DFT results

With scalar-relativistic ωB97M-V, we obtain for a pair of neutral Al and Te atoms in vacuum (lowest electronic state found, relative to the separate atoms) (remark: not checked against measurements) a V(r = 0.5 Å) of 1278.4 eV, a V(r = 0.6 Å) of 755.1 eV, a V(r = 0.7 Å) of 467.1 eV, a V(r = 0.8 Å) of 286.4 eV, a V(r = 0.9 Å) of 178.4 eV and a V(r = 1 Å) of 114.7 eV.
Calculations on a pair of neutral As and Rb atoms in vacuum (lowest electronic state found, relative to the separate atoms) with scalar-relativistic Hartree-Fock (remark: not checked against measurements) yield a V(r = 2.2 Å) of 3.525 eV, a V(r = 2.4 Å) of 1.749 eV, a V(r = 2.6 Å) of 0.767 eV and a V(r = 2.8 Å) of 0.271 eV.
Calculations on a pair of neutral Mn and Ir atoms in vacuum (lowest electronic state found, relative to the separate atoms) with scalar-relativistic PBE0 (remark: not checked against measurements) yield a V(r = 0.3 Å) of 10562.6 eV, a V(r = 0.35 Å) of 7009.2 eV, a V(r = 0.4 Å) of 4750.5 eV, a V(r = 0.45 Å) of 3319.7 eV, a V(r = 0.5 Å) of 2385.9 eV and a V(r = 0.6 Å) of 1294.8 eV.
With scalar-relativistic CCSD(T), we obtain for an isolated pair of neutral N and Zn atoms (lowest electronic state found, relative to the separate atoms) (remark: not checked against measurements; less sure, as one determinant describes the pair poorly) a V(r = 1.5 Å) of 2.167 eV and a V(r = 1.6 Å) of 1.271 eV.
Calculations on a pair of neutral Li and Ca atoms in vacuum (lowest electronic state found, relative to the separate atoms) with scalar-relativistic MP2 (remark: not checked against measurements) yield a V(r = 0.7 Å) of 80.75 eV, a V(r = 0.8 Å) of 55.70 eV, a V(r = 0.9 Å) of 38.37 eV, a V(r = 1 Å) of 26.44 eV, a V(r = 1.1 Å) of 18.46 eV and a V(r = 1.2 Å) of 13.21 eV.
With scalar-relativistic CCSD(T), we obtain for an isolated pair of neutral Se and Xe atoms (lowest electronic state found, relative to the separate atoms) (remark: not checked against measurements) a V(r = 0.8 Å) of 556.3 eV, a V(r = 0.9 Å) of 347.7 eV, a V(r = 1 Å) of 226.4 eV, a V(r = 1.1 Å) of 152.3 eV, a V(r = 1.2 Å) of 104.3 eV and a V(r = 1.3 Å) of 71.69 eV.
With scalar-relativistic Hartree-Fock, we obtain for a pair of neutral Ar and Os atoms in vacuum (lowest electronic state found, relative to the separate atoms) (remark: not checked against measurements; lacks spin-orbit coupling, which matters here) a V(r = 1 Å) of 146.0 eV, a V(r = 1.1 Å) of 94.43 eV, a V(r = 1.2 Å) of 62.75 eV, a V(r = 1.3 Å) of 42.59 eV, a V(r = 1.4 Å) of 29.41 eV and a V(r = 1.5 Å) of 20.65 eV.
Calculations on an isolated pair of neutral He and Bi atoms (lowest electronic state found, relative to the separate atoms) with scalar-relativistic Hartree-Fock (remark: not checked against measurements) yield a V(r = 0.35 Å) of 781.2 eV, a V(r = 0.4 Å) of 555.6 eV, a V(r = 0.45 Å) of 404.7 eV and a V(r = 0.5 Å) of 301.6 eV.